Compound	Symmetry	System	Functional	Result
Cd$_2$HgS$_2$Te	#119	(100) surface, 10.8 Å film	r²SCAN+D4	surface energy per unit area 0.38 J m⁻²
lithium indium selenide	#166	-	PET-OMAD-S (machine-learned potential)	formation energy from the elements -0.81 eV atom⁻¹